Simulation summary

With PBEsol on HSE06 geometries, we obtain for the gallium-nitrogen pair (Ga$_{\mathrm{Mg}}$–N$_{\mathrm{O}}$) in magnesium oxide (charge +1, spin 1/2, about C2v symmetry, nucleus: Mg with 5 O at 2.08 to 2.11 Å and 1 N at 2.22 Å, 2.22 Å from the atom with the most spin) a ²⁵Mg quadrupolar coupling constant C$_Q$ of 0.38 MHz and a spin density integrated over the atom's Voronoi cell of -0.003 electrons.